With DFT (PBE), we obtain for a two-dimensional crystal of ordered TiS0.5SeTe0.5 an average distance from each atom to its closest neighbor of 2.528 angstrom, a distance between the outermost atomic planes of 3.442 angstrom, a unit-cell parameter a of 3.507 angstrom, a lattice parameter b of 6.193 angstrom and a mean Ti-site bond distance (CN = 6) of 2.586 angstrom.

Calculations on Se11Te (C2, No. 5) (+2.4% biaxial strain in the (001) plane, other dimensions held) with PBE+D3(BJ) yield an average distance from each atom to its closest neighbor of 2.455 angstrom, a distance from selenium to the closest atom in its first coordination shell of 2.429 angstrom and a maximum distance from Se to its first-shell neighbors of 2.623 angstrom.

Calculations on HfNZr (Pmn21, No. 31) (on the lattice of ZrTiN) with DFT (PBE) yield an average distance from each atom to its closest neighbor of 2.162 angstrom and a mean Hf-site bond distance (CN = 3) of 2.167 angstrom.

Calculations on BePd (Pm-3m) (on the lattice of MnPd) with DFT (PBE) yield an average distance from each atom to its closest neighbor of 2.691 angstrom and a mean Be-site bond distance (CN = 8) of 2.691 angstrom.

With DFT (PBE), we obtain for C6CsW2 (Fd-3m, No. 227) (on the lattice of CsW2O6) an average distance from each atom to its closest neighbor of 2.121 angstrom and a mean C-site bond distance (CN = 2) of 1.989 angstrom.

Calculations on AgAuO (Cmme, No. 67) (+2.4% uniaxial strain along [100], other dimensions held) with DFT (PBEsol) yield an average distance from each atom to its closest neighbor of 2.045 angstrom, a distance from gold to the closest atom in its first coordination shell of 2.003 angstrom and a maximum distance from Au to its first-shell neighbors of 2.003 angstrom.

With DFT (PBE), we obtain for cubic BaZrO3 (Pm-3m) (+1.6% biaxial strain in the (110) plane, other dimensions held) an average distance from each atom to its closest neighbor of 2.310 angstrom, a distance from barium to the closest atom in its first coordination shell of 2.995 angstrom and a maximum distance from Ba to its first-shell neighbors of 3.043 angstrom.

Calculations on ordered Ga0.75Al0.25N (Cm, No. 8) (+3% biaxial strain in the (100) plane, other dimensions held) with DFT (PBE) yield an average distance from each atom to its closest neighbor of 1.970 angstrom, a distance from aluminum to the closest atom in its first coordination shell of 1.936 angstrom and a maximum distance from Al to its first-shell neighbors of 1.966 angstrom.

With DFT (PBEsol), we obtain for ordered Ge0.25Si0.75O2 (Cmmm, No. 65) (+1.6% biaxial strain in the (001) plane, other dimensions held) an average distance from each atom to its closest neighbor of 1.786 angstrom, a distance from silicon to the closest atom in its first coordination shell of 1.768 angstrom and a maximum distance from Si to its first-shell neighbors of 1.890 angstrom.

With DFT (PBEsol), we obtain for BiNbO4 (P2/m, No. 10) (on the lattice of BiVO4) an average distance from each atom to its closest neighbor of 2.001 angstrom and a mean Nb-site bond distance (CN = 6) of 1.975 angstrom.

With DFT (PBEsol), we obtain for BiNaTe2 (R3m, No. 160) (on the lattice of CuBiTe2) an average distance from each atom to its closest neighbor of 2.672 angstrom and a mean Na-site bond distance (CN = 4) of 2.645 angstrom.

With DFT (PBEsol), we obtain for double perovskite Ba2LuO6Sb an average distance from each atom to its closest neighbor of 2.206 angstrom, a unit-cell parameter a of 8.326 angstrom and a mean Lu-site bond distance (CN = 6) of 2.162 angstrom.

With DFT (PBEsol), we obtain for a sheet of InTe an average distance from each atom to its closest neighbor of 2.803 angstrom, a distance between the outermost atomic planes of 5.551 angstrom, a unit-cell parameter a of 4.285 angstrom and a mean Te-site bond distance (CN = 3) of 2.839 angstrom.

With DFT (PBEsol), we obtain for a sheet of Na2AlGaSe2Te2 an average distance from each atom to its closest neighbor of 2.615 angstrom, a distance between the outermost atomic planes of 6.416 angstrom, a unit-cell parameter a of 3.858 angstrom, a lattice parameter b of 7.168 angstrom and a mean Na-site bond distance (CN = 4) of 3.104 angstrom.

With DFT (r2SCAN), we obtain for Cu2KSe4Ta (Ama2, No. 40) (+2% biaxial strain in the (010) plane, other dimensions held) an average distance from each atom to its closest neighbor of 2.561 angstrom, a distance from potassium to the closest atom in its first coordination shell of 3.480 angstrom and a maximum distance from K to its first-shell neighbors of 3.980 angstrom.

Calculations on ordered AlP0.5As0.5 (Cm, No. 8) (on the lattice of Ga2PAs) with DFT (PBEsol) yield an average distance from each atom to its closest neighbor of 2.380 angstrom and a mean Al-site bond distance (CN = 4) of 2.402 angstrom.

With DFT (r2SCAN), we obtain for B2Os2Th (Fddd, No. 70) (+1.5% biaxial strain in the (010) plane, other dimensions held) an average distance from each atom to its closest neighbor of 2.275 angstrom, a distance from boron to the closest atom in its first coordination shell of 2.124 angstrom and a maximum distance from B to its first-shell neighbors of 2.180 angstrom.

With DFT (PBE), we obtain for orthorhombic GeN2Zn (Pna21, No. 33) (+3% uniaxial strain along [010], other dimensions held) an average distance from each atom to its closest neighbor of 1.939 angstrom, a distance from zinc to the closest atom in its first coordination shell of 2.081 angstrom and a maximum distance from Zn to its first-shell neighbors of 2.113 angstrom.

Calculations on LaSn3 (Pm-3m, No. 221) (on the lattice of LaPb3) with DFT (PBE) yield an average distance from each atom to its closest neighbor of 3.520 angstrom and a mean Sn-site bond distance (CN = 12) of 3.520 angstrom.

With DFT (PBEsol), we obtain for Na2O (Fm-3m) (+4.5% shear strain between [001] and [110]) an average distance from each atom to its closest neighbor of 2.351 angstrom, a distance from oxygen to the closest atom in its first coordination shell of 2.351 angstrom and a maximum distance from O to its first-shell neighbors of 2.440 angstrom.

With DFT (PBE), we obtain for B2Cd2O5 (P-1, No. 2) (+1.5% biaxial strain in the (010) plane, other dimensions held) an average distance from each atom to its closest neighbor of 1.576 angstrom, a distance from cadmium to the closest atom in its first coordination shell of 2.257 angstrom and a maximum distance from Cd to its first-shell neighbors of 2.575 angstrom.

Calculations on Ga3NAs2 (I-4m2) (on the lattice of Al3NAs2) with DFT (PBEsol) yield an average distance from each atom to its closest neighbor of 2.218 angstrom and a mean first-shell distance at the Ga site of 2.218 angstrom.

With DFT (PBE), we obtain for delta-MoN (P63mc) (+1.5% biaxial strain in the (0001) plane, other dimensions held) an average distance from each atom to its closest neighbor of 2.158 angstrom, a distance from nitrogen to the closest atom in its first coordination shell of 2.144 angstrom and a maximum distance from N to its first-shell neighbors of 2.248 angstrom.

With DFT (PBEsol), we obtain for Ga3P2Sb (P3m1) (on the lattice of Ga3As2Sb) an average distance from each atom to its closest neighbor of 2.453 angstrom and a mean P-site bond distance (CN = 4) of 2.468 angstrom.